{"compound": "beta-trisilicon tetranitride", "system": "Rh_Si defect, Δμ_i = 0 for all elements, relative to the elemental phases", "method": "HSE06", "remark": "a hybrid suits this metal reservoir poorly; not checked against measurements", "defect formation energy with E_F halfway between the VBM and CBM [eV]": 6.59, "thermodynamically stable charge state at E_F = E_VBM + E_g/2 [e]": -1, "formation energy at the VBM for charge state +1 [eV]": 6.22, "formation energy at the VBM for charge state 0 [eV]": 7.34, "formation energy at the VBM for charge state -1 [eV]": 9.48, "formation energy at the VBM for charge state -2 [eV]": 12.79}
{"compound": "Si (elemental silicon)", "system": "Cr_Si defect, 1×10^20 uncharged defects per cm³, each with 2 unpaired electrons", "method": "PBEsol (partly with r²SCAN force constants) + T-matrix and Boltzmann transport", "remark": "the same calculation in r2SCAN missed its lab check; leaves out scattering by the defect's spin or reorientation; from a small supercell, whose images affect the defect strongly", "κ_L (300 K, defect mass perturbation only) [W/mK]": 107, "lattice thermal conductivity at 300 K with defect scattering from force-constant changes only [W/mK]": 76.3}
{"compound": "asymmetric 35.4° grain boundary (1 -4 1)/(-11 -4 5) (Σ27) in bcc Nb", "method": "LAK + Landauer transport", "remark": "the same calculation in r2SCAN missed its lab check; may depend on the cell's size; a form of nearly equal energy has another resistance", "area-normalized resistance [fΩ m²]": 0.720, "mean electron reflection probability for incidence from the (1 -4 1) grain [%]": 57.8, "mean electron reflection probability for incidence from the (-11 -4 5) grain [%]": 57.2, "ballistic Landauer conductance per unit area [×10¹⁵ S/m²]": 0.7985}
{"compound": "amorphous ternary oxide containing indium and gallium in a mole ratio of 1 to 1", "system": "O atom (neighbours Ga at 1.80 Å (which has 4 O), Ga at 1.96 Å (5 O), In at 2.05 Å (7 O)), quenched structure 1, no defects, broadening of 1 eV, energy axis shifted so the ZnO peak matches experiment", "method": "LAK with a full core hole on r²SCAN geometries", "remark": "such values missed their lab check; a learned potential made the glass", "rising-edge energy at 0.25 Mb in the O K-edge absorption spectrum [eV]": 532.36, "E_centroid (O K-edge XAS, 528–548 eV) [eV]": 539.09, "energy position of peak 1 of 3 in the O K-edge X-ray absorption near-edge structure [eV]": 533.8, "O K-edge XAS peak position (peak 2 of 3) [eV]": 536.8, "energy position of peak 3 of 3 in the O K-edge absorption spectrum [eV]": 540.7}
{"compound": "reaction Ti(NH2)(Cp)* → TiCp(NH)* + H* on N/Ti-terminated TiN(100)", "method": "r²SCAN+rVV10//rev-vdW-DF2", "remark": "the same calculation in rev-vdW-DF2 missed its lab check", "activation energy (E_a) relative to the adsorbed reactant state [eV]": 1.08}
{"compound": "O interstitial in an electrode/dielectric/electrode stack of (010)-oriented monoclinic ZrO2 between TiN(001)", "system": "d = 2.0 Å from the electrode's outermost plane, interface 1, 9.2×10¹³ cm^-2", "method": "LAK", "remark": "one site in one model; the defect moves or rebonds away from this site", "Bader electron transfer from the defect to the electrode": -0.76, "Bader charge on O [e]": -1.38}
{"compound": "polar orthorhombic (Pca21) HfO2 with Gd on 6.25% of the cation sites and compensating vacancies on 1.56% of the O sites", "system": "(111) film at -1% biaxial strain, one quasi-random Hf30Gd2O63 cell", "method": "r²SCAN+rVV10", "remark": "not checked against measurements", "ε_r^S (static, mean)": 20.6, "out-of-plane static dielectric constant at fixed strain": 21.1, "⟨ε_∞⟩": 4.69, "ε_aa(0) at fixed strain, a being the long axis": 18.3, "ε_b at fixed strain (static)": 21.8, "static k value along the polar c axis at fixed strain": 21.7}
{"compound": "monoclinic hafnium(IV) oxide", "system": "N_O-Mg_Hf pair, charge +2, spin 1/2, on the O site with 3 Hf at a mean 2.08 Å, about C1 symmetry, nucleus: Hf with 7 O at 2.04 to 2.25 Å, 3.06 Å from the atom with the most spin", "method": "HSE06", "remark": "the isotropic part lacks core polarization", "isotropic component of the ¹⁷⁷Hf hyperfine tensor [MHz]": 26.2, "axial hyperfine constant b of hafnium-177 with A∥ = a + 2b [MHz]": 3.08}
{"compound": "interstitial H in amorphous In-Ga-Zn oxide (In:Ga:Zn = 2:2:1)", "system": "mean over sites", "method": "HISS", "remark": "a learned potential made the glass; not checked against measurements; in r2SCAN it would probably ionise first at some sites", "lowest E_m for one H jump from metal to metal, charge -1 [eV]": 0.73}
{"compound": "OH-terminated amorphous SiO2 (4.1 OH nm⁻²)", "system": "loss peak (mostly the O-H stretch of OH bonded to Si; the lower in wavenumber of 2 such) in the infrared difference spectrum (after less before, reacting groups only, field normal to the surface, 20 cm-1 line width) of the step O-H* + SiHCl3 → O-SiHCl2* + HCl, 1.5 nm² surface cell", "method": "r²SCAN+rVV10", "remark": "not checked against measurements; one small patch, and a learned potential made the glass; the product may have lower forms", "per-cell reduction in infrared intensity I_IR, from peak height as a single-line equivalent [km/mol]": 5.3}
{"compound": "a-Al2O3 with a surface OH coverage of 7.2 per nm²", "system": "reaction pyrrole → NC4H4* + H* (by N-H scission), surface cell area 1.11 nm²", "method": "r²SCAN+rVV10", "remark": "this method missed its lab check on barriers; one patch of a glass that a learned potential made; the slab has a lower form", "E_TS relative to the separated reactants [eV]": 0.28}
{"compound": "Zn in place of one Co atom in the top plane of the ferromagnetic Co(0001) surface", "method": "BEEF-vdW on rescaled rev-vdW-DF2 geometries", "remark": "the same calculation in rev-vdW-DF2 missed its lab check on pure metals", "E_sub (Zn from Zn(s), Co to FM Co(s)) [eV]": -0.50, "impurity segregation energy, E(this site) − E(same site type 4.0 Å deep) [eV]": -0.71}